formula; symmetry; experiment; method; calculated largest gap near EF [eV]; calculated E_LUMO − E_HOMO [eV]
carborundum; Amm2; SiC (hexagonal, P63mc): band gap = 2.86 eV (single crystal, 300 K, indirect, optical absorption); r²SCAN+rVV10; 0.492; 0.492